First-principles data

Calculations on 3R-CaGe2 (R-3m) with r2SCAN+rVV10 yield a ΔHf of -0.57 eV atom⁻¹.

With r2SCAN meta-GGA, we obtain for Ba4IrO7 (C2) a ΔHf of -2.35 eV atom⁻¹.